{"compound": "Ga3Se4", "space_group": "P-43m, #215", "method": "G0W0 from r2SCAN", "reduction in band dispersion at EF by G₀W₀ corrections to r²SCAN [%]": -5, "G0W0 occupied bandwidth (r2SCAN starting point) [eV]": 1.49, "quasiparticle renormalization factor Z at EF from G₀W₀ on top of r²SCAN": 0.674}
{"compound": "monoclinic TaS3", "method": "G0W0 from r2SCAN", "reduction in band dispersion at EF by G₀W₀ corrections to r²SCAN [%]": -9, "G0W0 occupied bandwidth (r2SCAN starting point) [eV]": 8.04, "quasiparticle renormalization factor Z at EF from G₀W₀ on top of r²SCAN": 0.657}
{"compound": "Bi4Ba3O12", "space_group": "Im-3m, #229", "method": "G0W0 from r2SCAN", "reduction in band dispersion at EF by G₀W₀ corrections to r²SCAN [%]": -9, "G0W0 occupied bandwidth (r2SCAN starting point) [eV]": 13.21, "quasiparticle renormalization factor Z at EF from G₀W₀ on top of r²SCAN": 0.685}
{"compound": "Bi2ZnBa", "space_group": "I4/mmm, #139", "method": "G0W0 from r2SCAN", "reduction in band dispersion at EF by G₀W₀ corrections to r²SCAN [%]": -6, "G0W0 occupied bandwidth (r2SCAN starting point) [eV]": 5.16, "quasiparticle renormalization factor Z at EF from G₀W₀ on top of r²SCAN": 0.705}